DFT results

| formula | space group | system | method | remark | result |
|---|---|---|---|---|---|
| fergusonite YNbO4 | C2/c | electrons | HSE06+SOC | - | 600 K Seebeck coefficient when doped to 1e+18 carriers per cubic centimeter -755 μV/K; 600 K Seebeck coefficient when doped to 1e+19 carriers per cubic centimeter -557 μV/K; 600 K Seebeck coefficient when doped to 1e+20 carriers per cubic centimeter -360 μV/K; 600 K Seebeck coefficient when doped to 1e+21 carriers per cubic centimeter -174 μV/K |
| CaAlO(BO₃) | Ccc2, orthorhombic | free holes | HSE06+SOC | The holes are so heavy that they may hop rather than move in bands, which the calculation assumes | 900 K Seebeck coefficient when doped to 1e+18 carriers per cubic centimeter 877 μV/K; 900 K Seebeck coefficient when doped to 1e+19 carriers per cubic centimeter 679 μV/K; 900 K Seebeck coefficient when doped to 1e+20 carriers per cubic centimeter 481 μV/K; 900 K Seebeck coefficient when doped to 1e+21 carriers per cubic centimeter 284 μV/K |
| copper thiophosphate | I4̄2m, tetragonal | - | HSE06 | - | electronic contribution to the dielectric constant 7.26; RI 2.69; birefringence 0.039; optical reflectivity at photon energies below E_g 0.210; electronic dipole polarizability 22.2 Å³ per formula unit |
| Si2Te3 | P-31m | - | r2SCAN+rVV10 | without LO-TO splitting | highest optical phonon frequency at Γ 492 cm^-1 |